First-principles data

Formula & System & Theory & Remark & ΔE of dissociation at 0 K [eV] \\
\hline
the gas-phase dissociation InCl3(NCMe)⁺ → InCl3 + MeCN⁺ & NCMe: acetonitrile & ωB97M-V//ωB97X-D3(BJ) & not checked against measurements & 2.97 \\
gas-phase dissociation Zn(SiMe3)⁺ → Zn⁺ + SiMe3 & - & ωB97M-V//ωB97X-D3(BJ) & not checked against measurements & 4.17 \\
the gas-phase dissociation C2H5⁻ → C2H4 + H⁻ & parent molecule: ethyl radical & ωB97M-V//ωB97X-D3(BJ) & not checked against measurements; more diffuse functions might bind the anion more; the ion is at best metastable & 0.53 \\
gas-phase dissociation EtCHO⁺ → CH2CH2CHO⁺ (much stretched) + H & parent molecule: propanal & ωB97M-V//ωB97X-D3(BJ) & not checked against measurements; DFT may falsely share the charge between the ion's pieces & 2.55 \\
the gas-phase dissociation GaH(OiPr)⁺ → Ga(OiPr) + H⁺ & - & ωB97M-V//ωB97X-D3(BJ) & not checked against measurements & 7.67 \\
gas-phase dissociation GeH2(NMe3)⁻ (in loosely held pieces) → GeH(NMe3) + H⁻ & - & ωB97M-V//ωB97X-D3(BJ) & not checked against measurements & 2.31 \\
the gas-phase dissociation AlHF⁻ → AlH⁻ + F & - & ωB97M-V//ωB97X-D3(BJ) & not checked against measurements & 6.43 \\
the gas-phase dissociation ZrCl3(OAc)⁻ → ZrCl3 + OAc⁻ & - & ωB97M-V//ωB97X-D3(BJ) & not checked against measurements & 3.48 \\
loss of H⁺ from gas-phase BH$_{3}$(PH$_{3}$)⁺ leaving neutral BH$_{2}$(PH$_{3}$) & - & ωB97M-V//ωB97X-D3(BJ) & not checked against measurements & 7.89 \\
gas-phase dissociation Ir(EtCp)(C2H4)⁻ → Ir(EtCp)⁻ + C2H4 & - & ωB97M-V//ωB97X-D3(BJ) & not checked against measurements & 2.73 \\
the gas-phase dissociation ZrO(OH)⁺ → Zr(OH)⁺ + O & - & ωB97M-V//ωB97X-D3(BJ) & not checked against measurements & 7.12 \\
loss of H⁺ from gas-phase ScH$_{2}$⁺ leaving neutral ScH & - & ωB97M-V//ωB97X-D3(BJ) & not checked against measurements; a ground state's spin is unsure; spin-contaminated & 9.50 \\
gas-phase dissociation TaF5(NCMe)⁻ → TaF4(NCMe)⁻ + F & NCMe: acetonitrile & ωB97M-V//ωB97X-D3(BJ) & not checked against measurements & 5.45 \\
the gas-phase dissociation CF3CF2CHF2⁻ (much stretched) → CHF2CF2⁻ + CF3 & parent molecule: 1,1,1,2,2,3,3-heptafluoropropane & ωB97M-V//ωB97X-D3(BJ) & not checked against measurements; the ion is at best metastable & 2.20 \\
gas-phase dissociation HfCl(OMe)⁻ → HfCl⁻ + OCH3 & - & ωB97M-V//ωB97X-D3(BJ) & not checked against measurements & 5.65 \\
gas-phase dissociation BEt2⁻ → BEt + C2H5⁻ & - & ωB97M-V//ωB97X-D3(BJ) & not checked against measurements & 3.52 \\